- MgCuSn (F-43m), (110) surface, 10.9 Å film: DFT-LDA (remark: doubtful) density of states within about 0.2 eV of the Fermi level 0.335 states/eV per atom
- tetragonal AuIn (110) (P4/mmm), t_film = 8.0 Å: PBE+rVV10L density of states within about 0.2 eV of the Fermi level 0.322 states/eV per atom
- monoclinic KVSe2 (001) (C2/c), t_film = 10.4 Å: GGA-PBEsol density of states within about 0.2 eV of the Fermi level 0.863 states/eV per atom
- AcH2 (Fm-3m), (111) surface, 6.7 Å film: DFT-LDA (remark: doubtful) density of states within about 0.2 eV of the Fermi level 0.567 states/eV per atom
- TiSi2-type TiGe2 (010), t_film = 10.7 Å: WC density of states within about 0.2 eV of the Fermi level 0.525 states/eV per atom
- orthorhombic FeB (001) (Cmcm), t_film = 10.3 Å: r2SCAN meta-GGA density of states within about 0.2 eV of the Fermi level 0.546 states/eV per atom, spin polarisation near the Fermi level -52.14 %, largest spin moment on one atom 2.178 μB
- monoclinic ordered Na0.5Li0.5O2 (110) (P2/m), t_film = 10.2 Å: PBE+D3(BJ) density of states within about 0.2 eV of the Fermi level 0.955 states/eV per atom
- cubic Cu (110) (Fm-3m), t_film = 7.6 Å: revPBE (remark: doubtful) density of states within about 0.2 eV of the Fermi level 0.405 states/eV per atom
- trigonal YBr (P-3m1), 2D sheet, 3L: vdW-DF density of states within about 0.2 eV of the Fermi level 1.429 states/eV per atom
- CaPd2P2 (I4/mmm), (100) surface, 8.2 Å film: GGA-PBE (remark: doubtful) density of states within about 0.2 eV of the Fermi level 0.362 states/eV per atom
- HfMoP2 (Imm2): GGA-PBEsol density of states within about 0.2 eV of the Fermi level 0.194 states/eV per atom, mean Fermi velocity 3.087 10⁵ m/s
- rhombohedral WTi3C4 (11-20) (R-3m), t_film = 6.1 Å: GGA-PBEsol density of states within about 0.2 eV of the Fermi level 0.407 states/eV per atom